DFT results

Formula; Space group; System; Functional; Result
Pt3In4; R-3m, #166; -; LDA; density of states within about 0.2 eV of the Fermi level 0.379 states/eV per atom
Cs2ScAlTe4; C2, #5; +2% biaxial strain in the (001) plane; MACE-MPA-0 (machine-learned potential); volume 45.8 Å³ per atom